{"compound": "dirhodium trioxide", "space_group": "R3̄c", "system": "(0001) surface, 9.2 Å film", "method": "HSE06@PBE", "E_vac − E_CBM [eV]": 4.3}
{"compound": "Sn3SeTe2", "space_group": "P-3m1", "system": "(10-10) surface, 15.1 Å film", "method": "HSE06@PBE", "ionization potential (IP) [eV]": 4.3}
{"compound": "CuPt-ordered In₀.₅Ga₀.₅P", "space_group": "R3m", "system": "(112̄0) surface, 4.1 Å film", "method": "LDA", "ionization potential (IP) [eV]": 5.7}
{"compound": "Mo1 Se4 Ta1", "space_group": "P6̄m2", "system": "Sb on the Ta site (Sb_{Ta}), 1 in 4", "method": "rev-vdW-DF2", "unit-cell parameter a [angstrom]": 3.424, "lattice parameter c [angstrom]": 12.96, "⟨d⟩ from the doped site to its 6 NNs [angstrom]": 2.760, "per-atom volume change ΔV/V0 [%]": 3.039}
{"compound": "Al2 Ga1 P3", "space_group": "Imm2", "method": "MACE-MPA-0+D3(BJ) (machine-learned potential)", "volume [Å^3/atom]": 20}
{"compound": "CaSnO3", "space_group": "Pnma", "system": "(001) surface, 11.2 Å film", "method": "LDA", "remark": "doubtful: it includes the strain energy of another functional's geometry", "γ_surf [J/m2]": 1.6}
{"compound": "Hf3ZrO8", "space_group": "P-42m", "method": "GW (G0W0 from PBE)", "calculated electronic band gap [eV]": 6.1}
{"compound": "Cr1 Na1 S1 Se1", "space_group": "R3m", "system": "neutral Na vacancy (V_{Na}), 28-atom cell, from the pure elements", "method": "SevenNet-0 (machine-learned potential)", "defect formation enthalpy ΔHf [eV]": 1.7}
{"compound": "ordered Sb₂S₁.₅Se₀.₅Te", "system": "2D slab", "method": "HSEsol", "remark": "doubtful", "ionization potential (IP) [eV]": 5.6}
{"compound": "Si4 Ta1 Ti3", "space_group": "Pmmm", "system": "neutral antisite Si on the Ti sublattice (Si_{Ti}) (site 2 of 3), 32-atom cell, from the pure elements", "method": "PBE", "defect formation enthalpy ΔHf [eV]": 1.4}
{"compound": "Hf1 Mn1 O3", "space_group": "R3c", "system": "neutral Cu at an interstitial site (Cuᵢ), 40-atom cell", "method": "LDA", "calculated largest gap near EF [eV]": 0.370, "calculated HOMO-LUMO gap [eV]": 0.370}
{"compound": "fluorite-type platinum dialuminide", "system": "Ga on the Al site (Ga_{Al}), 1 in 16", "method": "PBE", "remark": "doubtful: it includes the strain energy of another functional's geometry", "substitution energy [eV]": 0.5}